First-principles data

[HSE06 on r²SCAN geometries] amorphous InGaZnO4 of low density (5.53 g/cm³), Ga atom (bonded to 5 O; 3.26 Å from the defect) at an O vacancy (charge +2; the missing O was bonded to 3 In and 1 Ga; nearest metals Ga at 2.1 Å, In at 2.3 Å, In at 2.6 Å, In at 2.6 Å and Ga at 3.3 Å) (remark: such values missed their lab check; a learned potential made the glass; includes a lasting rearrangement of the glass; the sign means little, as η is near 1): ⁷¹Ga C_Q = 11.3 MHz
[LAK on r²SCAN geometries] Ga2O3 in the amorphous phase, Ga atom (bonded to 5 O; to 4 O without the defect; 3.09 Å from the defect) at an O vacancy (charge +2; the missing O was bonded to 3 Ga; nearest metals Ga at 1.9 Å, Ga at 2.1 Å, Ga at 2.3 Å, Ga at 3.0 Å and Ga at 3.1 Å) (remark: such values missed their lab check; a learned potential made the glass; includes a lasting rearrangement of the glass; the sign means little, as η is near 1): ⁷¹Ga C_Q = -13.2 MHz